Simulation summary

α-Mo₃Bi₂O₁₂; DFT (r2SCAN); mean Bi Bader volume 17.8 Å³; mean Mo Bader volume 9.6 Å³; mean O Bader volume 14.4 Å³
tetragonal AlPt₂MgLa [I-4m2, no. 119]; DFT (r2SCAN); mean La Bader volume 21.6 Å³; mean Mg Bader volume 5.7 Å³; mean Pt Bader volume 32.7 Å³; mean Al Bader volume 9.0 Å³
orthorhombic RhTi₃C [Cmcm, no. 63]; DFT (r2SCAN); mean Ti Bader volume 10.4 Å³; mean Rh Bader volume 24.5 Å³; mean C Bader volume 13.2 Å³
trigonal K₂HfP₂O₈ [P-3, no. 147]; DFT (r2SCAN); mean K Bader volume 20.4 Å³; mean Hf Bader volume 9.9 Å³; mean P Bader volume 2.7 Å³; mean O Bader volume 16.9 Å³
Na2Si3O7 [C2/c]; DFT (r2SCAN); mean Na Bader volume 8.3 Å³; mean Si Bader volume 2.7 Å³; mean O Bader volume 13.9 Å³
orthorhombic Co₂Fe [Cmmm, no. 65]; DFT (r2SCAN); mean Fe Bader volume 10.9 Å³; mean Co Bader volume 11.4 Å³
orthorhombic Sn₄Sr₃ [Cmcm, no. 63]; DFT (r2SCAN); mean Sr Bader volume 22.2 Å³; mean Sn Bader volume 41.6 Å³
cubic MnCdCs₂Cl₆ [Fm-3m, no. 225]; r2SCAN+U+rVV10; mean Cs Bader volume 35.4 Å³; mean Cd Bader volume 15.5 Å³; mean Mn Bader volume 11.2 Å³; mean Cl Bader volume 29.3 Å³
tetragonal Zn₂IrMgBa [P4/mmm, no. 123]; DFT (r2SCAN); mean Ba Bader volume 29.3 Å³; mean Mg Bader volume 10.1 Å³; mean Ir Bader volume 37.8 Å³; mean Zn Bader volume 21.8 Å³
cubic InPtSb [F-43m, no. 216]; DFT (r2SCAN); mean Pt Bader volume 24.1 Å³; mean In Bader volume 19.1 Å³; mean Sb Bader volume 24.7 Å³
Fe2Rh3Pt3 [Pmmm]; DFT (r2SCAN); mean Fe Bader volume 9.7 Å³; mean Rh Bader volume 14.4 Å³; mean Pt Bader volume 16.6 Å³
monoclinic W₂LaCsO₈ [C2/c, no. 15]; DFT (r2SCAN); mean Cs Bader volume 30.2 Å³; mean La Bader volume 18.2 Å³; mean W Bader volume 9.3 Å³; mean O Bader volume 13.8 Å³
cubic Be₁₃Gd [Fm-3c, no. 226]; DFT (r2SCAN); mean Gd Bader volume 16.5 Å³; mean Be Bader volume 9.0 Å³
Sr6Pd3Pt [P21/m]; DFT (r2SCAN); mean Sr Bader volume 25.9 Å³; mean Pd Bader volume 43.5 Å³; mean Pt Bader volume 42.9 Å³
hexagonal Sn₂Zn₃CuPt [P6₃/mmc, no. 194]; DFT (r2SCAN); mean Pt Bader volume 23.4 Å³; mean Cu Bader volume 14.4 Å³; mean Zn Bader volume 14.6 Å³; mean Sn Bader volume 20.7 Å³
Ca4Ti3O10 [I4/mmm]; DFT (r2SCAN); mean Ca Bader volume 12.1 Å³; mean Ti Bader volume 6.4 Å³; mean O Bader volume 13.3 Å³
orthorhombic CaLiRb₂Cl₅ [Cmc2₁, no. 36]; r2SCAN+rVV10; mean Rb Bader volume 27.2 Å³; mean Li Bader volume 3.8 Å³; mean Ca Bader volume 13.2 Å³; mean Cl Bader volume 35.9 Å³
CsAgIrF6 [C2]; DFT (r2SCAN); mean Cs Bader volume 37.9 Å³; mean Ag Bader volume 21.9 Å³; mean Ir Bader volume 12.4 Å³; mean F Bader volume 16.0 Å³
orthorhombic Ag₃Pt₂Pd₃ [Immm, no. 71]; DFT (r2SCAN); mean Pd Bader volume 15.7 Å³; mean Pt Bader volume 17.2 Å³; mean Ag Bader volume 14.9 Å³
rhombohedral Au₂Pt₇Ba₃ [R-3m, no. 166]; DFT (r2SCAN); mean Ba Bader volume 22.2 Å³; mean Pt Bader volume 20.7 Å³; mean Au Bader volume 19.3 Å³
Ca2Ni5Zn5 [Pmmm]; DFT (r2SCAN); mean Ca Bader volume 13.2 Å³; mean Ni Bader volume 15.8 Å³; mean Zn Bader volume 14.7 Å³
tetragonal Al₈Mn₄Y [I4/mmm, no. 139]; DFT (r2SCAN); mean Y Bader volume 15.4 Å³; mean Mn Bader volume 18.5 Å³; mean Al Bader volume 14.0 Å³
Li8AuIn2 [R-3m]; DFT (r2SCAN); mean Li Bader volume 4.0 Å³; mean Au Bader volume 53.7 Å³; mean In Bader volume 52.3 Å³
tetragonal Au₇CuCa₂ [P-4m2, no. 115]; DFT (r2SCAN); mean Ca Bader volume 13.6 Å³; mean Cu Bader volume 13.8 Å³; mean Au Bader volume 23.4 Å³
orthorhombic RbGe₃P₃ [Pmc2₁, no. 26]; r2SCAN+rVV10; mean Rb Bader volume 29.5 Å³; mean Ge Bader volume 21.2 Å³; mean P Bader volume 29.4 Å³
trigonal AlCu₂Ni₃ [P-3m1, no. 164]; DFT (r2SCAN); mean Ni Bader volume 12.7 Å³; mean Cu Bader volume 11.6 Å³; mean Al Bader volume 5.4 Å³
GaAl4 [I4/mmm]; DFT (r2SCAN); mean Ga Bader volume 19.1 Å³; mean Al Bader volume 15.4 Å³
tetragonal Ag₄Si [P-42₁c, no. 114]; DFT (r2SCAN); mean Ag Bader volume 18.5 Å³; mean Si Bader volume 14.0 Å³
monoclinic Ac₂CeRb₃Te₆ [C2/m, no. 12]; r2SCAN+rVV10; mean Rb Bader volume 30.4 Å³; mean Ce Bader volume 23.4 Å³; mean Ac Bader volume 27.8 Å³; mean Te Bader volume 55.4 Å³
Au8AlGe2 [Immm]; DFT (r2SCAN); mean Au Bader volume 20.2 Å³; mean Al Bader volume 6.5 Å³; mean Ge Bader volume 15.7 Å³
rhombohedral Al₁₂Bi₂Sr₆O₂₇ [R3, no. 146]; DFT (r2SCAN); mean Sr Bader volume 17.2 Å³; mean Bi Bader volume 20.6 Å³; mean Al Bader volume 3.5 Å³; mean O Bader volume 17.2 Å³
Bi2ZnF12 [P-1]; r2SCAN+rVV10; mean Bi Bader volume 11.7 Å³; mean Zn Bader volume 8.3 Å³; mean F Bader volume 14.0 Å³